Computed values

GaSe, isolated sheet by PBE+D3(BJ) -> valence band maximum below the vacuum level 5.83 eV
monoclinic In2ScGa2AlN6 [Cm], uniaxial [001] strain of -0.5% by DFT-PBEsol -> V/N 12.9 Å^3/atom
HfZr3O8 [Pmm2], -2% biaxial strain in the (100) plane by DFT-PBEsol -> V/N 10.8 Å^3/atom
orthorhombic Hf3SnO8 [Immm] by DFT-PBEsol -> ΔHf -3.15 eV/atom
orthorhombic CaZn6O7 [Imm2] by DFT-PBE -> V/N 13.0 Å^3/atom
tetragonal KLaSn2O6 [I-42m], under biaxial strain of -0.75% in the (001) plane by PBEsol+D3 -> hole eff. mass (directional harmonic avg.) 1.317 mₑ, E_strain 1.233 meV atom⁻¹, average in-plane stress (tensile positive) -1.992 GPa
CsO3Cl [Pmn21], +4.5% biaxial strain in the (100) plane by DFT-PBE -> E_strain 1.161 meV atom⁻¹, average in-plane stress (tensile positive) 0.205 GPa
cubic EuO [Fm-3m], uniaxial [111] strain of -0.5% by DFT (LDA) (remark: doubtful) -> electronic DOS in a window of about ±0.2 eV centered on the Fermi energy 0.758 states/eV per atom, spin polarization near the Fermi level 82.17 %
rhombohedral TiTaCAl [R3m], uniaxial [11-20] strain of +3% by PET-MAD-S 1.6 (machine-learned potential) -> V/N 14.2 Å^3/atom
3C-SiC [F-43m], +1% uniaxial strain along [110] by PET-MAD-S 1.6 (machine-learned potential) -> E_strain 1.416 meV atom⁻¹, uniaxial stress (+ tensile, − compressive) 4.238 GPa
cubic Ge3N4 [I-43d], under biaxial strain of +1.5% in the (111) plane by PET-OMAD-S (machine-learned potential) -> E_strain 6.567 meV atom⁻¹, average in-plane stress (tensile positive) 6.102 GPa
BiFeO3 [P4mm], on the lattice of BiRuO3 by DFT-PBEsol -> electronic DOS in a window of about ±0.2 eV centered on the Fermi energy 0.595 states/eV per atom, spin polarization near the Fermi level -56.65 %, maximum local spin moment 3.009 μB [expt.: unstrained BiFeO3 (R3c): ordered moment 3.75 μB (for Fe)]